Task: estimate the scalar-relativistic CCSD(T) result for the isolated neutral Zr–Ba diatomic system (unrestricted formalism, lowest electronic state obtained) (remark: less sure, as one determinant describes the pair poorly; unlike r2SCAN's).
Answer: net number of unpaired spins (2.4 Å apart) 0.00

Task: estimate the LAK on r2SCAN geometries result for a Ga atom (bonded to 4 O; 3.20 Å from the defect) at an O vacancy (charge 0; the missing O was bonded to 3 Ga; nearest metals Ga at 1.6 Å, Ga at 1.7 Å, Ga at 2.4 Å, Ga at 2.8 Å and Ga at 3.2 Å) in In-Ga-Zn oxide (amorphous, 1:4:1 metal atomic ratio) (remark: such values missed their lab check; a learned potential made the glass; the sign means little, as η is near 1).
Answer: quadrupole coupling C_Q of ⁷¹Ga 19.8 MHz

Q: What does r2SCAN+rVV10 give for an O atom (bonded to Mo, and to Mg of the surface; O-Mo 1.71 Å, O-surface Mg 2.18 Å) of intact adsorbed MoO2Cl2 on MgO(100) (clean surface) (coverage 0.71 × 10¹⁴ cm⁻²) (remark: a bond of the surface opens)?
A: The height above the adsorbate-free surface's top heavy atom is 2.2 Å.

Task: estimate the B2GP-PLYP-D3(BJ)//ωB97X-D3(BJ) result for cleavage of the AlCl2–F bond in gas-phase AlFCl2 (remark: not checked against measurements).
Answer: bond dissociation energy at 0 K 6.55 eV